DFT (LDA) gives Co$_{2}$LiSi [Fm-3m, no. 225] (fixed Co$_{2}$FeSi cell) an elastic constant C$_{44}$ of 117.1 GPa, a largest local spin magnetic moment μ$_{spin}$ of 0.000 μB, a Poisson's ratio from the Hill-averaged bulk and shear moduli of 0.205, a v$_{L}$ (polycrystal) of 6.830 km/s, a v$_{t}$ (polycrystal) of 4.160 km/s and a θ$_{D}$ from elastic constants of 628.9 K.
DFT-r2SCAN gives LaCo12B6 [R-3m] (remark: doubtful) an elastic constant C$_{44}$ of 128.5 GPa, a Poisson's ratio from the Hill-averaged bulk and shear moduli of 0.259, a v$_{L}$ (polycrystal) of 6.864 km/s, a v$_{t}$ (polycrystal) of 3.914 km/s and a θ$_{D}$ from elastic constants of 601.5 K.
PET-OMat-S (machine-learned potential) predicts that Lu4FeZn3 [P4/mmm] has an elastic constant C$_{44}$ of 36.45 GPa, a Poisson's ratio from the Hill-averaged bulk and shear moduli of 0.265, a v$_{L}$ (polycrystal) of 3.342 km/s, a v$_{t}$ (polycrystal) of 1.889 km/s and a θ$_{D}$ from elastic constants of 229.3 K.
PET-OMAD-S (machine-learned potential) gives Ca$_{4}$Cu$_{8}$GaGeAs$_{6}$ [I-42m, no. 121] an elastic constant C$_{44}$ of 32.52 GPa, a Poisson's ratio from the Hill-averaged bulk and shear moduli of 0.316, a v$_{L}$ (polycrystal) of 4.535 km/s, a v$_{t}$ (polycrystal) of 2.354 km/s and a θ$_{D}$ from elastic constants of 304.9 K.
PET-OMAD-S (machine-learned potential) gives Ga$_{2}$AsBi [I-42d, no. 122] an elastic constant C$_{44}$ of 36.36 GPa, a Poisson's ratio from the Hill-averaged bulk and shear moduli of 0.268, a v$_{L}$ (polycrystal) of 3.612 km/s, a v$_{t}$ (polycrystal) of 2.033 km/s and a θ$_{D}$ from elastic constants of 225.1 K.
SevenNet-0 (machine-learned potential) gives Ir$_{4}$Zn$_{3}$Sn [I4/mmm, no. 139] an elastic constant C$_{44}$ of 46.62 GPa, a Poisson's ratio from the Hill-averaged bulk and shear moduli of 0.433, a v$_{L}$ (polycrystal) of 4.061 km/s, a v$_{t}$ (polycrystal) of 1.393 km/s and a θ$_{D}$ from elastic constants of 192.1 K.
DFT-PBEsol gives ZnAlNSe [R3m] an elastic constant C$_{44}$ of 35.77 GPa, a Poisson's ratio from the Hill-averaged bulk and shear moduli of 0.304, a v$_{L}$ (polycrystal) of 5.942 km/s, a v$_{t}$ (polycrystal) of 3.153 km/s and a θ$_{D}$ from elastic constants of 421.2 K.
PET-OMat-S (machine-learned potential) gives RbCd$_{4}$P$_{2}$As [R-3m, no. 166] an elastic constant C$_{44}$ of 17.62 GPa, a Poisson's ratio from the Hill-averaged bulk and shear moduli of 0.257, a v$_{L}$ (polycrystal) of 3.494 km/s, a v$_{t}$ (polycrystal) of 1.998 km/s and a θ$_{D}$ from elastic constants of 220.7 K.